Computed values

[PET-OMat-S (machine-learned potential)] Zn4Pt4RhIr3Sc4 (#215): formation enthalpy = -0.79 eV/atom